First-principles data

crystal, symmetry, method, formation energy per atom [eV per atom]
iron thorium iodide (FeThI), "P-3m1, trigonal", r²SCAN+rVV10, -0.6